When the reaction [C4H9S]* + ZnEt2 → Et* + [C4H9S]ZnEt (ZnEt2 = diethylzinc) at a full inhibitor layer of butanethiol (bound by BuSH → C4H9S* + ½ H2; 5.9 per nm²) on pristine Mo(110) (supercell area 1.54 nm², p_gas = 10 Pa) is calculated with transition-state theory on r2SCAN+rVV10 (remark: not checked against measurements; from a constrained structure, not a true saddle; the products lie above the transition state; the top may be a constrained point on the way into the layer; with estimated vibrations), the log10 A (s⁻¹), reaction from the adsorbed state, 250 °C is 12.7 and the log10 of the surface reaction rate constant relative to the adsorbed state, k in s⁻¹, T = 250 °C is -8.8.
When the reaction [C8H17S]* + RuO4 → [C8H17S]ORuO3* at a full inhibitor layer of 1-octanethiol (bound by OctSH → C8H17S* + ½ H2; 6.1 per nm²) on bare Cu(111) (1.48 nm² cell, gas at 10 Pa) is calculated with transition-state theory on r2SCAN+rVV10 (remark: not checked against measurements; from a constrained structure, not a true saddle; the top may be a constrained point on the way into the layer; with estimated vibrations), the log10 A (s⁻¹), reaction from the adsorbed state, 250 °C is 12.1 and the log10 of the surface reaction rate constant relative to the adsorbed state, k in s⁻¹, T = 250 °C is -8.5.
We ran transition-state theory on r2SCAN+rVV10 on the reaction HfCl4 → HfCl3* + Cl* at a full inhibitor layer of dichlorodimethylsilane (bound by SiMe2Cl2 + H* → SiC2H6Cl* + HCl; 3.3 per nm²), less one molecule per cell, on amorphous HfO2 with 6.7 OH per nm² (1.19 nm² cell, gas at 10 Pa) (remark: not checked against measurements; an unconfirmed saddle; one patch of a glass that a learned potential made; with estimated vibrations) and found that its log10 A (s⁻¹), reaction from the adsorbed state, 250 °C is 12.4 and its log10 of the surface reaction rate constant relative to the adsorbed state, k in s⁻¹, T = 250 °C is 1.1.
When the reaction MoOCl4 → MoOCl3* + Cl* on bare NiAl(110) surface (supercell area 0.92 nm², p_gas = 10 Pa) is calculated with transition-state theory on r2SCAN+rVV10 (remark: this method missed its lab check on sticking probabilities), the log10 A (s⁻¹), reaction from the adsorbed state, 250 °C is 12.2 and the log10 of the surface reaction rate constant relative to the adsorbed state, k in s⁻¹, T = 250 °C is 12.1.
We ran transition-state theory on r2SCAN+rVV10 on the reaction HfI4 → HfI3* + I* at a full inhibitor layer of acetic acid (bound by AcOH → C2H3O2* + ½ H2; 7.6 per nm²), less one molecule per cell, on bare Ru(0001) (1.57 nm² cell, gas at 10 Pa) (remark: not checked against measurements; from a constrained structure, not a true saddle; the top may be a constrained point on the way into the layer; with estimated vibrations) and found that its log10 A (s⁻¹), reaction from the adsorbed state, 250 °C is 12.7.
When the reaction [C4H9S]* + Si(OH)(OtBu)3 → OH* + [C4H9S]Si(OtBu)3 (Si(OH)(OtBu)3 = tris(tert-butoxy)(hydroxy)silane) at a full inhibitor layer of butanethiol (bound by BuSH → C4H9S* + ½ H2; 6.1 per nm²), less one molecule per cell, on pristine W(110) (supercell area 1.48 nm², p_gas = 10 Pa) is calculated with transition-state theory on r2SCAN+rVV10 (remark: not checked against measurements; a surface atom is drawn up, over an unknown barrier; an inhibitor lifts off the surface, over an unknown barrier; from a constrained structure, not a true saddle; the reference layer relaxed to a lower form; with estimated vibrations), the log10 A (s⁻¹), reaction from the adsorbed state, 250 °C is 11.5 and the log10 of the surface reaction rate constant relative to the adsorbed state, k in s⁻¹, T = 250 °C is -77.2.
When the reaction Hf(NMe2)4 → Hf(NMe2)3* + NMe2* (Hf(NMe2)4 = tetrakis(dimethylamido)hafnium) at a full inhibitor layer of butanethiol (bound by BuSH → C4H9S* + H*; 4.4 per nm²), less one molecule per cell, on pristine NiSi(010) in the Pnma setting, where b is the smallest lattice parameter (supercell area 1.13 nm², p_gas = 10 Pa) is calculated with transition-state theory on r2SCAN+rVV10 (remark: not checked against measurements; crowded by its periodic images; from a constrained structure, not a true saddle; the reference layer relaxed to a lower form; the slab has a lower form; with estimated vibrations), the log10 A (s⁻¹), reaction from the adsorbed state, 250 °C is 8.2 and the log10 of the surface reaction rate constant relative to the adsorbed state, k in s⁻¹, T = 250 °C is -27.5.
When the reaction [C5H14NSi]* + Hf(NMe2)4 → NMe2* + [C5H14NSi]Hf(NMe2)3* (Hf(NMe2)4 = tetrakis(dimethylamido)hafnium) at a full inhibitor layer of (dimethylamino)trimethylsilane (bound by SiMe3(NMe2) → SiC5H14N* + ½ H2; 1.9 per nm²) on distorted bare cubic TaN(100) surface (supercell area 1.54 nm², p_gas = 10 Pa) is calculated with transition-state theory on r2SCAN+rVV10 (remark: not checked against measurements; an upper limit; from a constrained structure, not a true saddle; its electronic state is in doubt; the ideal slab's distortion is peculiar to this cell; the true top may be higher; with estimated vibrations), the log10 A (s⁻¹), reaction from the adsorbed state, 250 °C is 6.6 and the log10 of the surface reaction rate constant relative to the adsorbed state, k in s⁻¹, T = 250 °C is -18.5.
When the reaction Ru(tmm)(CO)3 → Ru(tmm)(CO)2* + CO (Ru(tmm)(CO)3 = tricarbonyl(trimethylenemethane)ruthenium) at a full inhibitor layer of bis(dimethylamino)dimethylsilane (bound by SiMe2(NMe2)2 + H* → SiC4H12N* + C2H7N; 2.0 per nm²), less one molecule per cell, on amorphous MoO3 with 4.1 OH/nm² (model of the native oxide on Mo) (supercell area 1.46 nm², p_gas = 10 Pa) is calculated with transition-state theory on r2SCAN+rVV10 (remark: not checked against measurements; an unconfirmed saddle; one patch of a glass that a learned potential made; with estimated vibrations), the log10 A (s⁻¹), reaction from the adsorbed state, 250 °C is 14.0 and the log10 of the surface reaction rate constant relative to the adsorbed state, k in s⁻¹, T = 250 °C is -3.7.
We ran transition-state theory on r2SCAN+rVV10 on the reaction RuO4 → RuO4* (between the inhibitors) at a full inhibitor layer of 1-hexyne (bound by BuCCH → C6H9* + ½ H2; 5.6 per nm²) on bare TiN(100) (1.78 nm² cell, gas at 10 Pa) (remark: not checked against measurements; from a constrained structure, not a true saddle; its electronic state is in doubt; the adsorbed precursor is ionized, so this holds only at about one per cell; the inhibitors move aside, over an unknown barrier; the top may be a constrained point on the way into the layer; with estimated vibrations) and found that its log10 A (s⁻¹), reaction from the adsorbed state, 250 °C is 12.1 and its log10 of the surface reaction rate constant relative to the adsorbed state, k in s⁻¹, T = 250 °C is 10.4.
We ran transition-state theory on r2SCAN+rVV10 on the reaction [C9H21NO3Si]H* + HfCl4 → [C9H21NO3Si]HfCl3* + HCl at a full inhibitor layer of (3-aminopropyl)triethoxysilane (bound by APTES → SiC9H22NO3* + H*; 1.7 per nm²) on amorphous Si3N4 with surface densities of 4.3 NH2 and 4.3 NH per nm² (supercell area 1.16 nm², p_gas = 10 Pa) (remark: not checked against measurements; from a constrained structure, not a true saddle; its edge-sharing tetrahedra may be unusually reactive; one patch of a glass that a learned potential made; the products lie above the transition state; the reference layer relaxed to a lower form; the slab has a lower form; with estimated vibrations) and found that its log10 A (s⁻¹), reaction from the adsorbed state, 250 °C is 13.1 and its log10 of the surface reaction rate constant relative to the adsorbed state, k in s⁻¹, T = 250 °C is -3.2.
We ran transition-state theory on r2SCAN+rVV10 on the reaction Ru(tmm)(CO)3 → Ru(tmm)(CO)2* + CO (Ru(tmm)(CO)3 = tricarbonyl(trimethylenemethane)ruthenium) at a full inhibitor layer of octylphosphonic acid (bound by OctPO3H2 + OH* → PC8H18O3* + H2O; 4.1 per nm²), less one molecule per cell, on a-SiO2 with an OH site density of 4.1 sites/nm² (supercell area 1.45 nm², p_gas = 10 Pa) (remark: not checked against measurements; a higher saddle may lie on the way; from a constrained structure, not a true saddle; one patch of a glass that a learned potential made; the reference layer relaxed to a lower form; the slab has a lower form; with estimated vibrations) and found that its log10 A (s⁻¹), reaction from the adsorbed state, 250 °C is 11.9 and its log10 of the surface reaction rate constant relative to the adsorbed state, k in s⁻¹, T = 250 °C is -10.5.
When the reaction O-[C3H9Si]* + MoO2(acac)2 → O-MoO(acac)2(O[C3H9Si])* (MoO2(acac)2 = bis(acetylacetonato)dioxomolybdenum) at a full inhibitor layer of (dimethylamino)trimethylsilane (bound by SiMe3(NMe2) + H* → SiC3H9* + C2H7N; 2.7 per nm²), less one molecule per cell, on a-Al2O3 with an OH site density of 7.2 sites/nm² (supercell area 1.11 nm², p_gas = 10 Pa) is calculated with transition-state theory on r2SCAN+rVV10 (remark: not checked against measurements; an unconfirmed saddle; crowded by its periodic images; one patch of a glass that a learned potential made; the slab has a lower form; with estimated vibrations), the log10 A (s⁻¹), reaction from the adsorbed state, 250 °C is 13.1 and the log10 of the surface reaction rate constant relative to the adsorbed state, k in s⁻¹, T = 250 °C is -11.8.
When the reaction O-[C3H9Si]* + Ru(EtCp)2 → O-Ru(EtCp)* + [C3H9Si]EtCp (Ru(EtCp)2 = bis(ethylcyclopentadienyl)ruthenium) at a full inhibitor layer of (dimethylamino)trimethylsilane (bound by SiMe3(NMe2) + H* → SiC3H9* + C2H7N; 2.8 per nm²), less one molecule per cell, on OH-terminated wurtzite ZnO(0001) with a bridging hydroxyl density of 5.6 nm⁻² (supercell area 1.44 nm², p_gas = 10 Pa) is calculated with transition-state theory on r2SCAN+rVV10 (remark: not checked against measurements; from a constrained structure, not a true saddle; the polar slab has an unscreened field; with estimated vibrations), the log10 A (s⁻¹), reaction from the adsorbed state, 250 °C is 12.9 and the log10 of the surface reaction rate constant relative to the adsorbed state, k in s⁻¹, T = 250 °C is -34.8.
When the reaction [C6H6N]* + Ru(tmm)(CO)3 → [C6H6N]Ru(tmm)(CO)2* + CO (Ru(tmm)(CO)3 = tricarbonyl(trimethylenemethane)ruthenium) at a full inhibitor layer of aniline (bound by aniline → C6H6N* + ½ H2; 3.4 per nm²), less one molecule per cell, on bare WC(0001) with W termination (supercell area 0.88 nm², p_gas = 10 Pa) is calculated with transition-state theory on r2SCAN+rVV10 (remark: not checked against measurements; from a constrained structure, not a true saddle; the layer has a lower form; with estimated vibrations), the log10 A (s⁻¹), reaction from the adsorbed state, 250 °C is 13.1 and the log10 of the surface reaction rate constant relative to the adsorbed state, k in s⁻¹, T = 250 °C is -11.3.